{"formula": "CH3 on θ = 0.25 ML O (fcc hollows, 2×2) on Ir(111)", "case": "molecular adsorbate, areal density 0.98 nm⁻²", "xc": "RPBE", "shortest C(adsorbate)-Ir(surface) bond length [Å]": 2.13}